Crystal & Symmetry & System & Theory & Average outward relaxation of the first-neighbor shell around the defect [angstrom] & Maximum atomic displacement in the host lattice [angstrom] \\
\hline
ordered In$_{0.25}$Ga$_{0.75}$As$_{0.75}$Sb$_{0.25}$ & R3m & neutral V$_{In}$, 32-atom cell & r2SCAN & -0.435 & 0.516 \\
Sc$_2$GeTe & R$\bar{3}$m & neutral Sc$_{Ge}$, 28-atom cell & r2SCAN & 0.325 & 0.748 \\